r²SCAN gives orthorhombic Ba2Sb2Te5 in Pbam, No. 55 a mass density of 5.82 g/cm³, an energy relative to competing phases of 31 meV/atom, a cohesive energy Ec of 3.26 eV/atom and a Fermi-level density of states of 0.10 per eV per atom.
r²SCAN gives tetragonal In5Ge3 in I4/mmm, No. 139 a net magnetization of 0.0 Bohr magnetons per atom.
r²SCAN gives rhombohedral ScAg3O3 in R-3c, No. 167 a net magnetization of 0.0 Bohr magnetons per atom.
PBEsol+DMFT at 600 K, paramagnetic predicts that cubic Ni4LiO8 in F-43m, No. 216 (double counting: following, bands: pbesol, kelvin: 600) has a PM-state E_gap (DMFT) of 0.0 eV, a mass enhancement m*/m from DFT+DMFT of 1.39, a γ_DMFT per f.u. of 27.3 mJ/(mol K²), a maximum persistent local magnetic moment along one axis in the paramagnetic state (DMFT) of 0.26 Bohr magnetons and a largest instantaneous local magnetic moment along one axis from DMFT of 1.23 Bohr magnetons.
r²SCAN gives V4Si in I4/m a mass density of 5.90 g/cm³, an energy relative to competing phases of 134 meV/atom, a cohesive energy Ec of 4.95 eV/atom and a Fermi-level density of states of 1.21 per eV per atom.
r²SCAN+rVV10 gives monoclinic InSe in C2/m, No. 12 a V/N of 29 Å³ per atom.
r²SCAN+rVV10 predicts that monoclinic W2SiO6 in Cm, No. 8 has a ΔHf of -2.4 eV/atom.
r²SCAN gives hexagonal PdCoSi in P-62m, No. 189 a mass density of 8.46 g/cm³, an energy relative to competing phases of 79 meV/atom, a cohesive energy Ec of 4.92 eV/atom and a Fermi-level density of states of 0.46 per eV per atom.
r²SCAN+rVV10 gives trigonal Sb4As2Te3 in P3m1, No. 156 a net magnetization of 0.0 Bohr magnetons per atom.
AMSET (on r²SCAN's bands) predicts that CuGa3P2S2 in P-4m2 (light: 638, lifetime: 1, gap: G0W0, bands: semilocal) has a μe in the photovoltaic cell of 745.9 cm2/V·s and a hole drift mobility in the PV cell of 64.3 cm2/V·s.
r²SCAN predicts that monoclinic Ge2N in P21/c, No. 14 has a V/N of 17 Å³ per atom.
r²SCAN gives the orthorhombic CoMo (113) surface in Cmme, No. 67 a surface energy σ of 2.6 J/m^2.